Calculated properties

Crystal, Symmetry, Case, Theory, Computed electronic band gap [eV]
SiS2, P42/nmc, -, RS-DDH, 3.0
ordered CaAlSi0.5Ge0.5O4F, C2, -, PBE0, 7.4
WMn2Si, Fm-3m, "(110) surface, 8.1 Å film", HSE06 hybrid DFT, 0.0
Sr2In2O5, -, "(100) film, approximately 14 Å thick, indexed in the ordered unit cell, with Ca on the outermost Sr sites", HISS, 3.3
(010) GaAl2AsSb2 surface, Cm, 6.4-Å-thick slab, GGA-PBEsol, 0.0
La4Ag2As4SO, Cm, -, PBEsol+D3(BJ), 0.1
ordered FeAsTe0.75Se0.25, P1, -, HSE06 hybrid DFT, 1.6
ordered InTe0.5Se0.5, P63mc, -, GW (G0W0@r2SCAN), 1.1
ordered Ge0.4Si0.6, C2/c, -, GGA-PBEsol, 0.4
AgCuO2, P21/c, "(001) surface, 12.0 Å film", TASK, 0.0
(11-20) Sc4C2F surface, R-3m, 6.6-Å-thick slab, HSE06 hybrid DFT, 0.0
VAu, P21/m, -, WC, 0.0
LuTeH, P-6m2, -, GGA-PBEsol, 1.3
(010) FeCo5Al6 surface, Cmmm, 18.0-Å-thick slab, HSE06 hybrid DFT, 0.0
Nb2Co2In, P4/mbm, "(100) surface, 7.0 Å film", r2SCAN+rVV10, 0.0
(100) CaMg2Zn9 surface, C2/m, 4.2-Å-thick slab, HSEsol, 0.0